Computed values

1. gamma TiAl: LDA (remark: without LO-TO splitting) highest-frequency Γ mode without LO–TO splitting 320 cm^-1
2. NbNi$_2$Ga (space group Fm-3m, cubic), using the VNi$_2$Ga cell parameters: PBEsol (remark: without LO-TO splitting) highest-frequency Γ mode without LO–TO splitting 242 cm^-1
3. V$_2$IrC (space group R3m, rhombohedral): HSE06 (remark: without LO-TO splitting) highest-frequency Γ mode without LO–TO splitting 756 cm^-1
4. NaTlS (space group P3m1, trigonal): PBEsol (remark: without LO-TO splitting) highest-frequency Γ mode without LO–TO splitting 214 cm^-1